Computed values

compound & space group & case & functional & atomic volume [Å3/atom] \\
\hline
TaIrCo4 & F-43m & -0.75% biaxial strain in the (001) plane & PBEsol & 11.8 \\